r2SCAN+rVV10 gives AlP(111)A (F-43m) on TlInSe2(100) (I4/mcm) a work of separation (WoS) of 0.86 J/m^2, a shortest distance across the interface of 2.26 Å and an interfacial dipole energy of -0.90 eV.

r2SCAN+rVV10 predicts that BiO2(100) (C2/c) on AlGaN2(100) (Pmc21) [wurtzite (11-20)] has a work of separation (WoS) of 1.34 J/m^2, a shortest distance across the interface of 1.88 Å and an interfacial dipole energy of -1.67 eV.